Compound; Symmetry; Functional; Remark; ΔE_f [eV per atom]
MoVSi; #216; DFT (PBE); doubtful: it includes the strain energy of another functional's geometry; 0.39